{"formula": "AsMn", "sg": "Pnma", "case": "(100) slab, 8.1 Å film", "xc": "DFT-PBEsol", "mean NN distance [Å]": 2.406, "geometric slab thickness excluding atomic radii [Å]": 8.030, "closest atom–atom distance [Å]": 2.367}
{"formula": "F4MgSr", "sg": "Cmc2_1", "case": "(010) slab, 7.4 Å film", "xc": "DFT-PBE", "mean NN distance [Å]": 2.063, "geometric slab thickness excluding atomic radii [Å]": 5.799, "closest atom–atom distance [Å]": 1.950}
{"formula": "ZnAl6SnN8", "sg": "Pm", "xc": "TPSS", "computed largest energy gap near the Fermi level [eV]": 2.220, "computed HOMO-LUMO gap [eV]": 2.220}
{"formula": "monoclinic O2Zr", "case": "(001) slab, 7.8 Å film", "xc": "MACE-MPA-0 (machine-learned potential)", "E_surf [J/m2]": 1.03, "observed": "O2Zr (monoclinic, P21/c): mean surface energy 3.4 J/m² (surface enthalpy, anhydrous surface, averaged over facets, calorimetry on nanoparticles)"}
{"formula": "Ca3BN3", "sg": "P4/mmm", "xc": "DFT (r2SCAN)", "computed largest energy gap near the Fermi level [eV]": 0.783, "computed HOMO-LUMO gap [eV]": 0.783}
{"formula": "BrClK2O6", "sg": "R3m", "case": "Cl-site I (I_Cl), 1 in 4", "xc": "BLYP", "remark": "doubtful: it includes the strain energy of another functional's geometry", "ΔE_sub [eV]": -1.37}
{"formula": "C4Ge4PbSi6Sn", "sg": "Pm", "xc": "r2SCAN+rVV10", "remark": "doubtful: it includes the strain energy of another functional's geometry", "ΔHf [eV atom⁻¹]": 0.40}
{"formula": "γ-AlLiO2", "case": "(001) slab, 7.8 Å film", "xc": "DFT-PBE", "remark": "doubtful: it includes the strain energy of another functional's geometry", "E_surf [J/m2]": 1.66}
{"formula": "CoCu3", "sg": "Pm-3m", "xc": "DFT-PBEsol", "ΔHf [eV atom⁻¹]": 0.19}
{"formula": "GaTe2Tl", "sg": "I4/mcm", "case": "(101) slab, 10.5 Å film", "xc": "DFT-PBE", "remark": "doubtful: it includes the strain energy of another functional's geometry", "E_surf [J/m2]": 0.27}
{"formula": "ordered Hf0.5Zr0.5Si", "sg": "P2_1/m", "case": "(010) slab, 5.7 Å film", "xc": "PET-MAD-S 1.6 (machine-learned potential)", "E_surf [J/m2]": 1.98}
{"formula": "ordered Sn0.25Si0.25Ge0.5", "sg": "I-42d", "case": "(110) slab, 4.2 Å film, hydrogen-capped", "xc": "DFT-PBE", "E_vac − E_CBM [eV]": 3.19}
{"formula": "C3NbTaV", "sg": "P3m1", "case": "Nb-site Hf (Hf_Nb), 1 in 4", "xc": "PET-OMAD-S (machine-learned potential)", "ΔE_sub [eV]": -0.91}
{"formula": "CaO6SrTi2", "sg": "I-42m", "case": "Sr-site Ba (Ba_Sr), 1 in 4", "xc": "PET-OMat-S (machine-learned potential)", "ΔE_sub [eV]": 0.68}
{"formula": "ordered Hf0.5Zr0.5O2", "sg": "P-4m2", "case": "neutral native Hf interstitial (Hf_i), 24-atom cell", "xc": "HSE06@PBE", "computed largest energy gap near the Fermi level [eV]": 3.344, "computed HOMO-LUMO gap [eV]": 1.160}
{"formula": "O2Si", "sg": "I4_1/amd", "case": "O-site N (N_O), 5% N", "xc": "DFT-PBE", "total magnetic moment per cell [μ_B]": 1}